According to r2SCAN+D3(BJ)-ATM, a neutral N interstitial defect in trigonal Al₄Y₃Ge₂ (space group P31m, #157) (periodic cell with 27 atoms) has an electronic density of states near the Fermi level (within about 0.4 eV) of 0.333 states/eV per atom.